First-principles data

We ran optB88-vdW//rev-vdW-DF2 on the reaction 45/13 Al3Ta(s) + Al(CH3CH(CH2)CH3)3(g) → 37/13 Al4C3(s) + 45/13 TaC(s) + 27/2 H2(g) (remark: this method missed its lab check, putting depositions too far uphill) and found that its electronic reaction energy ΔEr is -1.05 eV, its reaction free energy at 200 °C with each gas at 1 bar is -10.74 eV, its reaction free energy at 300 °C with each gas at 1 bar is -12.12 eV and its reaction free energy at 400 °C with each gas at 1 bar is -13.54 eV.
When the TiSi(210) surface reaction C2H5* → CH3CH* + H* (Si-terminated slab, cell edges b < c < a) is calculated with rev-vdW-DF2 (remark: the barrier may be too low, as DFT didn't follow the whole path), the d(C–H) at the transition state for the bond being cleaved is 1.62 Å, the ν_imag of the transition state (magnitude, slab frozen) is 590 1/cm, the total net Bader charge of the adsorbed species in the TS geometry is -1.29 e and the zero-point energy correction to the forward activation energy is -0.17 eV.
When an O vacancy with added S near the interface of amorphous Al2O3 on amorphous InGa3Zn2O8 (0.3 Å into the amorphous InGa3Zn2O8 from interface 1) is calculated with HSE (remark: one site in one model; one charge is only metastable; the glass itself may hold the carrier; includes a wider rearrangement of the stack; an unsure charge correction; this method missed its lab check), the trap energy ET − EV for the +4/+3 transition, with respect to the a-InGa3Zn2O8 valence band is 3.25 eV.
We ran vdW-DF2 on atomic S adsorbed on TiN(111), with a full layer of NH in the places of the next N (at an adsorbate coverage of 1.08 per square nanometre) (remark: not checked against measurements; an idealized termination; a bond of the surface opens) and found that its adsorption energy E_ads (negative = exothermic) is -3.43 eV.
When near-interfacial V_O defect with one S atom added, a-Al2O3 on a-In3GaZn2O8 (0.4 Å into the a-In3GaZn2O8 from interface 1) is calculated with HSE (remark: one site in one model; a metastable level; this method missed its lab check), the trap energy ET − EV for the +1/0 transition, with respect to the a-In3GaZn2O8 valence band is 1.19 eV.
We ran LAK ΔSCF on r2SCAN geometries on an O atom (neighbours Ga at 1.87 Å (which has 4 O), Zn at 2.01 Å (4 O), Zn at 2.08 Å (4 O), In at 2.30 Å (6 O)) in a-InGaZnO4 model prepared by cooling at 270 K/ps (pristine, quenched model 5) (remark: not checked against measurements; a learned potential made the glass) and found that its O 1s core-level shift (CLS) from the mean O binding energy in the pristine film is 0.58 eV.
We ran rev-vdW-DF2 on the reaction Ta(N(CH3)2)4N* → Ta(N(CH3)2)4* + N* on N-terminated ε-TaN(10-11) (remark: this method puts whole depositions too far uphill) and found that its ΔE_rxn (species adsorbed separately) is 0.51 eV.
We ran B2GP-PLYP-D3(BJ)//ωB97X-D3(BJ) on dissociative electron attachment to gas-phase ZrClI yielding Cl⁻ and ZrI (remark: not checked against measurements; a ground state's spin is unsure) and found that its thermodynamic threshold energy at 0 K is 1.87 eV.